compound	symmetry	theory	calculated smallest direct gap [eV]
Ca5TeSe4	Immm	HSEsol	2.716